Computed values

Crystal	Space group	Functional	⟨q_Bader⟩(Rb) [e]	⟨q_Bader⟩(U) [e]	⟨q_Bader⟩(Ge) [e]	⟨q_Bader⟩(O) [e]
U2Rb3Ge2O11	P21/c	r2SCAN+U	0.89	2.98	2.45	-1.23